{"compound": "the reaction Ti(C6H6)2(g) + 4 SiH2I2(g) → TiSi2(s) + 2 C6H6(g) + 2 SiI4(g) + 4 H2(g)", "method": "ωB97M-V with measured sublimation enthalpies and rev-vdW-DF2's formation energy of the solid", "remark": "this method missed its lab check", "ΔH_rxn(298 K) [eV]": -2.69}
{"compound": "(-111)-oriented monoclinic ZrO₂ after surface hydroxylation (4.5 × 10¹⁴ OH/cm² in bridging sites)", "system": "surface Zr atom (bonded to 6 O, and to C of the adsorbate; 1.8 Å below the adsorbate-free surface's top heavy atom) beside intact adsorbed AlEt3, coverage 0.75 per nm²", "method": "r²SCAN on r²SCAN+rVV10 geometries", "remark": "a bond of the surface opens", "Zr Bader charge (ground state) [e]": 2.62}
{"compound": "initially bare m-WO₃(001) at an oxygen replacement density of 2.8 nm⁻², with 2 Br taking the place of each O", "system": "reaction O(surface) + 2 HBr(g) → 2 Br(surface) + H2O(g), 1.08 nm² cell", "method": "rev-vdW-DF2//r²SCAN+rVV10", "remark": "not checked against measurements", "average ΔE of reaction over the coverage range from zero to the present coverage [eV]": -0.64, "mean reaction energy between 1.8 nm⁻² and this coverage [eV]": -0.70}
{"compound": "the reaction Ti(N(CH3)2)2Cl2* → Ti(CH3NCH2)(N(CH3)2)Cl2* + H* on Al-terminated γ-TiAl(110) precovered with 17.5 Al per nm²", "system": "1.37 nm² cell", "method": "rev-vdW-DF2", "remark": "the barrier may be too high, as the path starts above the reactants' lowest state; the barrier may be too low, as DFT didn't follow the whole path", "carbon-hydrogen distance in the activated complex (bond being broken) [Å]": 1.59, "ν_imag of the transition state (magnitude, slab frozen) [1/cm]": 905, "net Bader charge of the adsorbate at the transition state [e]": -1.91, "zero-point energy correction to the forward activation energy [eV]": -0.17}
{"compound": "monoclinic (P21/c) ZrO₂ where Al occupies 6.25% of the cation sites and H occupies 3.12% of the anion sites", "system": "stress-free, one quasi-random Zr30Al2O62H2 cell", "method": "GGA-PBEsol", "remark": "not checked against measurements", "min(apc, bpc, cpc) [Å]": 5.130, "intermediate axis length of the pseudocubic unit cell [Å]": 5.170, "longest pseudocubic lattice parameter [Å]": 5.283}
{"compound": "Be-substituted ZnO in the layered hexagonal phase, kept flat, with Be at 25% cation-site occupancy", "system": "clamped to the wurtzite phase's (0001) plane at 0% biaxial strain, one quasi-random Zn36Be12O48 cell", "method": "HSE06 on r²SCAN+rVV10 geometries", "remark": "not checked against measurements", "valence band maximum relative to that of the wurtzite film, aligned at the anions [eV]": 0.10, "conduction-band edge referenced to that of the wurtzite film, with anion-site alignment [eV]": 0.19}
{"compound": "NbN", "space_group": "P-6m2, no. 187", "system": "vacancy-assisted iridium migration, on Nb's site, paired with a vacancy of Nb", "method": "r²SCAN", "remark": "not checked against measurements; activation energies built on it missed their lab check", "migration barrier within the (001) plane [eV]": 3.32, "upper bound on the 3D migration barrier [eV]": 4.21, "highest saddle-point energy for solute jumps, relative to the most stable solute–vacancy pair [eV]": 3.32}
{"compound": "near-interfacial oxygen vacancy in the Si₄O₅N₂/Si(001) system", "system": "4.7 Å into the amorphous Si4O5N2 from interface 1", "method": "HISS", "remark": "one site in one model; shallow levels aren't counted; the defect moves or rebonds away from this site; its rebonding leaves an atom further out short of a bond", "charge state of lowest formation energy with EF at the silicon valence band edge [e]": 1, "stable charge state with the Fermi level at the conduction band minimum of Si [e]": 0.00}
{"compound": "gaseous Ta(O)Me", "system": "name: methyloxotantalum", "method": "binary-encounter-Bethe (BEB) theory on G0W0 levels//ωB97X-D3(BJ)", "remark": "not checked against measurements; spin-contaminated", "electron-impact TICS at 8 eV [Å²]": 0.153, "electron-impact TICS at 10 eV [Å²]": 0.783, "electron-impact TICS at 12 eV [Å²]": 1.43, "electron-impact TICS at 15 eV [Å²]": 2.89, "electron-impact TICS at 20 eV [Å²]": 5.32, "electron-impact TICS at 30 eV [Å²]": 8.24}
{"compound": "TaSi2", "space_group": "P6222", "system": "Cr migration by the vacancy mechanism, on Ta's site, paired with a vacancy of Ta", "method": "r²SCAN", "remark": "this method missed its lab check; an upper bound; a lower path may be missing", "activation energy of diffusion at a fixed vacancy concentration [eV]": 5.45}
{"compound": "a-Ga-Zn-O (cation ratio Ga:Zn = 1:2)", "system": "O atom (bonded to 4 Zn at 1.96 to 2.03 Å), defect-free, quenched sample 7", "method": "r²SCAN", "remark": "such values missed their lab check; a learned potential made the glass", "¹⁷O quadrupolar coupling constant C_Q [MHz]": 5.23, "EFG asymmetry parameter η": 0.50}
{"compound": "bare (111)-oriented rhodium surface", "system": "C atom (in a molecule with no bond to the surface; bonded to H, N and 2 C; one of 2 alike) of intact adsorbed SiH3(NiPr2), coverage 1.01 per nm²", "method": "PBEsol ΔSCF on r²SCAN+rVV10 geometries", "remark": "its lab check passed, but had no case like this; at best metastable, as a reacted form is lower", "C 1s binding energy (referenced to the Fermi level, calibrated to one measured line) [eV]": 284.98}
{"compound": "β-Si₃N₄ (10-10), starting from the bare surface, with 3 O in place of 2 N at 0.8 per nm²", "system": "recoil ejection of SiO from the surface, kick along the outward normal to the group SiO as a whole with ligands that it shared with its neighbours, which has 3 Si-N and 1 O-Si bonds to the surface and whose Si lies 1.21 Å below the highest atom, 1.32 nm² cell at 0 K", "method": "r²SCAN molecular dynamics", "remark": "not checked against measurements", "estimated outward kinetic energy of the ejected SiO after a recoil of 14.74 eV [eV]": 0.76, "estimated outward kinetic energy of the ejected SiO after a recoil of 17.13 eV [eV]": 4.04}
{"compound": "reaction Co(Me-amd)2(g) → Co(s) + 2 CH3NCNCH3(g) + C2H4(g) + H2(g)", "system": "Me-amd: N,N'-dimethylacetamidinate", "method": "r²SCAN+rVV10//rev-vdW-DF2", "remark": "this method missed its lab check, putting depositions too far uphill", "ΔG_rxn (200 °C, each gas at 1 bar) [eV]": 0.29, "ΔG_rxn (300 °C, each gas at 1 bar) [eV]": -0.16}
{"compound": "bare (111)-oriented copper surface", "system": "C atom (in C8H24N4Ta; bonded to 3 H and N; one of 8 alike) of the adsorbed product of the step Ta(NMe2)5 → Ta(NMe2)4* + NMe2*, coverage 1.14 per nm²", "method": "r²SCAN on r²SCAN+rVV10 geometries", "remark": "the product may have lower forms; the hole is probably overscreened in this small cell", "final-state partial charge on C from Bader analysis, including the charge of the core hole [e]": -0.78, "adsorbate Bader electron gain in the core-hole state (overstates charge transfer)": 0.63}
{"compound": "otherwise hydrogen-saturated 2×1 silicon (001) surface", "system": "band of the Si-H stretch of SiH2 bonded to Cl and Ge (2 modes per cell) at the reacting site after the step SiH2Cl2(g) → SiH2Cl* + Cl* (at neighbouring atoms of two dimers in one row (bare Ge and bare Ge)), 2.4 nm² cell", "method": "r²SCAN+rVV10", "remark": "not checked against measurements; the product may have lower forms", "out-of-plane IR intensity per cell [km/mol]": 20}
{"compound": "(Sc, W)-codoped t-ZrO₂ (P42/nmc) with dopants on 12.5% and 6.25% of cation sites, respectively", "system": "stress-free, one quasi-random Zr26Sc4W2O64 cell", "method": "r²SCAN", "remark": "not checked against measurements", "min(apc, bpc, cpc) [Å]": 5.078, "intermediate axis length of the pseudocubic unit cell [Å]": 5.097, "longest pseudocubic lattice parameter [Å]": 5.231}
{"compound": "rutile (TiO₂)", "system": "substitutional iron impurity at the titanium site, charge -1, spin 5/2, about D2h symmetry, nucleus: Fe with 6 O at 2.00 to 2.02 Å, part of the defect and with the most spin", "method": "DD-PBE0 on HSE06 geometries", "integrated spin magnetization in the atom's Voronoi volume [electrons]": 4.179}
{"compound": "Ge(111), with one H on each top Ge atom", "system": "etch step (*Ge)GeH2(OH) → *GeH + GeH(OH)(g) (GeH(OH) leaving), 1.25 nm² cell", "method": "r²SCAN+rVV10", "remark": "its k-points omit Γ, so the gap may be too wide", "energy of the highest occupied state of the initial slab, referenced to vacuum [eV]": -4.89, "energy of the lowest unoccupied state of the initial slab, referenced to vacuum [eV]": -3.41, "highest occupied eigenvalue of the reacted slab, referenced to the vacuum level, with no gas-phase products present [eV]": -4.69}
{"compound": "InGaZnO4", "space_group": "P2/m", "system": "Li on Zn's site next to interstitial F, with its cations ordered, net spin 2 μB at charge 0 and 1 μB at charge -1", "method": "HSE", "remark": "the same atoms are lower as another defect", "(0/−) defect level above the top of the valence band [eV]": 0.96, "(0/−) defect level below the bottom of the conduction band [eV]": 2.06}
{"compound": "interstitial H in amorphous In2O3 (in cells of 150 atoms)", "system": "150-atom sample no. 5, Fermi level at the conduction band minimum, against ½H2", "method": "r²SCAN", "remark": "a learned potential made the glass; not checked against measurements", "min. E_f over sites (charge state +1) [eV]": -1.66, "energy of formation at the most favourable site (charge -1, only the hydride included at -1) [eV]": 1.70}
{"compound": "W", "space_group": "Im-3m, no. 229", "system": "ordered alloy formed by replacing 1 out of every 16 W atoms with Ir, neutral W15Ir cell of symmetry Pm-3m, in tension along [100], other stresses relaxed", "method": "GGA-PBEsol", "true stress in tension at 1% strain [GPa]": 3.67, "true stress in tension at 2.5% strain [GPa]": 8.63, "true stress in tension at 5% strain [GPa]": 15.3, "true stress in tension at 7.5% strain [GPa]": 20.2, "true stress in tension at 10% strain [GPa]": 22.9, "true stress in tension at 11.4% strain [GPa]": 23.1}
{"compound": "amorphous mixed oxide of indium, gallium and zinc in the atomic proportions 2:1:1", "system": "O atom (bonded to 1 In, 1 Ga and 2 Zn; 3.82 Å from the defect) at an O vacancy holding one H (charge -1; as H on metal; the missing O was bonded to 1 In, 1 Ga and 1 Zn; nearest metals Zn at 1.5 Å, Ga at 1.8 Å, In at 2.0 Å, Ga at 2.7 Å and Zn at 3.5 Å)", "method": "r²SCAN", "remark": "such values missed their lab check; a learned potential made the glass; the structure isn't a minimum in HSE06; it may ionize in a larger cell; metals trap two of the electrons, and in HSE06 such forms are almost never as stable as charge +1", "¹⁷O quadrupolar coupling constant C_Q [MHz]": 4.10, "EFG asymmetry parameter η": 0.85}
{"compound": "gas-phase dissociation NbCl5(SMe2)⁺ (in loosely held pieces) → NbCl4(SMe2) + Cl⁺", "method": "ωB97M-V//ωB97X-D3(BJ)", "remark": "not checked against measurements; DFT may falsely share the charge between the ion's pieces", "reaction energy for dissociation at 0 K [eV]": 6.86}
{"compound": "bare monoclinic HfO2(-111)", "system": "reaction SiH2(NEt2)2 → SiH2(NEt2)* + NEt2* (dissociative adsorption), 1.31 nm² cell", "method": "HSE06-D3(BJ)//r²SCAN+rVV10", "remark": "r2SCAN+rVV10 missed its lab check on barriers; a higher saddle may lie on the way", "Ea (relative to the adsorbed state) [eV]": 0.13, "relative energy of the transition state (zero = separated reactants) [eV]": -2.00, "energy barrier of the reverse step [eV]": 0.03, "maximum uphill energy along the reaction pathway, from any state to any later one [eV]": 0.13}
{"compound": "cubic InP", "space_group": "F-43m, no. 216", "system": "silicon–magnesium defect pair (Si_{In}–Mg_{In}), charge 0, Cs symmetry", "method": "r²SCAN", "remark": "further local modes may be missing", "Si–P separation averaged over 4 neighbours of the defect's silicon atom (64-site supercell, single-k-point sampling) [Å]": 2.311, "Mg–P separation averaged over 4 neighbours of the defect's magnesium atom (64-site supercell, single-k-point sampling) [Å]": 2.541, "net integrated spin magnetization [μ_B]": 0}
{"compound": "Ru(0001) with no preadsorbed species", "system": "band of the C-H stretch of CH3 bonded to C (the higher in wavenumber of 2 such; one mode per cell) at the reacting site after the step AlMe2(OiPr) → AlMe(OiPr)* + Me*, 1.0 nm² cell", "method": "GGA-PBEsol", "remark": "not checked against measurements; the product may have lower forms", "out-of-plane IR intensity per cell [km/mol]": 8.0}
{"compound": "amorphous In-Ga-Zn oxide (In:Ga:Zn = 2:3:1)", "system": "O atom (bonded to 1 In, 2 Ga and 1 Zn at 1.87 to 2.31 Å), defect-free, quenched sample 5", "method": "r²SCAN", "remark": "such values missed their lab check; a learned potential made the glass", "¹⁷O quadrupolar coupling constant C_Q [MHz]": 2.92, "EFG asymmetry parameter η": 0.12}
{"compound": "clean CoSi₂(111) (Si-Co-Si trilayer at the surface) after uptake of 12.8 Br/nm²", "system": "removal of one surface atom as CoBr3(g), 1.10 nm² cell", "method": "rev-vdW-DF2//r²SCAN+rVV10", "remark": "not checked against measurements; a rebuilt layer, which a real surface needn't reach; an upper bound", "E_rem, lowest value among the sites found, any ligands sourced from the surface [eV]": 4.82}
{"compound": "CH₃CHCH₂ adsorbate on Pt(111)", "method": "detailed balance with unit sticking on rev-vdW-DF2", "remark": "this method missed its lab check on binding energies", "base-10 logarithm of the desorption rate constant in s⁻¹ at 200 °C": 2.4, "base-10 logarithm of the desorption rate constant in s⁻¹ at 300 °C": 5.1, "base-10 logarithm of the desorption rate constant in s⁻¹ at 400 °C": 6.9}
{"compound": "α-cristobalite SiO2(101) with 4.9 single silanols per nm²", "system": "band of the antisymmetric C-H stretch of CH3 bonded to Hf (2 modes per cell) at the reacting site after the step O-H* + HfCp2Me2 → O-Hf(C5H5)2Me* + CH4, 1.6 nm² cell", "method": "GGA-PBEsol", "remark": "not checked against measurements; the product may have lower forms", "out-of-plane IR intensity per cell [km/mol]": 7.0}
{"compound": "Sn segregant at the N-terminated Mo(110)/TiN(111) coincidence interface", "system": "one solute atom per 0.98 nm², matched at 14:13 surface cells, rotated by 0.8°, TiN strained by 0.2% and -2.7%", "method": "RPBE", "remark": "the same calculation in r2SCAN missed its lab check; an idealized interface, with no sites tried inside the TiN; the fracture surfaces are metastable", "ΔW_sep per solute atom (Rice-Wang), solute on the Mo fracture surface, negative for embrittlement [eV]": -2.34}